ferroelectric o-phase (Pca21) Hf0.5Zr0.5O2 (001) layer between two grounded Mo (110) contacts, 8 cation planes thick, ordered alloy, bcc Mo strained to fit the film, abrupt single-domain model, polarization counted from cubic fluorite, with Ru in place of the metal of the electrode's first plane at its top interface, at the top electrode / PBEsol with a finer k-mesh on r²SCAN+rVV10 geometries (remark: the same calculation in r2SCAN+rVV10 missed its lab check; an electrode reconstructed; includes any change in the interface's bonding) / electron barrier change ΔΦn upon polarization switching (away from the electrode minus toward it) -0.70 eV
a shorted capacitor of polar (Pca21) Hf0.5Zr0.5O2 (001) between W(110) electrodes, 8 cation planes thick, ordered alloy, bcc W strained to fit the film, abrupt single-domain model, polarization counted from cubic fluorite, with Al in place of all the outermost cations and 1/2 O removed for each outermost cation at its top interface, at the bottom electrode / PBEsol on r²SCAN+rVV10 geometries (remark: the same calculation in r2SCAN+rVV10 missed its lab check; includes any change in the interface's bonding) / electron barrier change ΔΦn upon polarization switching (away from the electrode minus toward it) -0.49 eV
a shorted capacitor of polar (Pca21) Hf0.5Zr0.5O2 (111) between Pt(111) electrodes, 6 cation planes thick, ordered alloy, fcc Pt strained to fit the film, abrupt single-domain model, polarization counted from cubic fluorite, with 1/2 O removed for each outermost cation at its top interface, at the top electrode / LDA on r²SCAN+rVV10 geometries (remark: the same calculation in r2SCAN+rVV10 missed its lab check; an electrode reconstructed; includes any change in the interface's bonding) / electron barrier change ΔΦn upon polarization switching (away from the electrode minus toward it) -0.06 eV
short-circuited RuO2(100)/Hf0.5Zr0.5O2(001)/RuO2(100) capacitor with a polar Pca2_1 film and O-terminated electrodes, 10 cation planes thick, ordered alloy, rutile RuO2 strained to fit the film, abrupt single-domain model, polarization counted from cubic fluorite / PBEsol on r²SCAN+rVV10 geometries (remark: the same calculation in r2SCAN+rVV10 missed its lab check; sensitive to spin; includes any change in the interface's bonding) / electron barrier change ΔΦn upon polarization switching (away from the electrode minus toward it) 1.47 eV
a shorted capacitor of wurtzite Al0.67Sc0.33N (0001) on Pt(111) and under Hf-ended HfN(111), 8 cation planes thick, ordered alloy with zigzag chains of the rarer cation, fcc Pt and rock-salt HfN strained to fit the film, abrupt single-domain model, at the bottom electrode / spin-polarized r²SCAN+rVV10 on geometries relaxed without spin (remark: the same calculation in r2SCAN+rVV10 missed its lab check; includes any change in the interface's bonding) / electron barrier change ΔΦn upon polarization switching (away from the electrode minus toward it) -0.61 eV
a shorted capacitor of wurtzite Zn0.67Mg0.33O (0001) between Au(111) electrodes, 8 cation planes thick, ordered alloy with zigzag chains of the rarer cation, fcc Au strained to fit the film, abrupt single-domain model / RPBE on r²SCAN+rVV10 geometries (remark: the same calculation in r2SCAN+rVV10 missed its lab check; an electrode reconstructed; includes any change in the interface's bonding) / electron barrier change ΔΦn upon polarization switching (away from the electrode minus toward it) 0.54 eV
a shorted capacitor of tetragonal (P4mm) PbTiO3 (001) between O-ended IrO2(110) electrodes, 11 cation planes thick, ending in TiO2, rutile IrO2 strained to fit the film, abrupt single-domain model / LDA on r²SCAN+rVV10 geometries (remark: the same calculation in r2SCAN+rVV10 missed its lab check; an electrode reconstructed; a band edge is near the Fermi level in r2SCAN+rVV10, so carriers may spill into the film; includes any change in the interface's bonding) / electron barrier change ΔΦn upon polarization switching (away from the electrode minus toward it) 0.44 eV
short-circuited Mo(110)/wurtzite Al0.67Sc0.33N(0001)/Mo(110) capacitor, 8 cation planes thick, ordered alloy with zigzag chains of the rarer cation, bcc Mo strained to fit the film, single domain, with In in place of all the outermost cations at its top interface, at the bottom electrode / PBEsol with a finer k-mesh on r²SCAN+rVV10 geometries (remark: the same calculation in r2SCAN+rVV10 missed its lab check; an interface reacted; includes any change in the interface's bonding) / electron barrier change ΔΦn upon polarization switching (away from the electrode minus toward it) -0.43 eV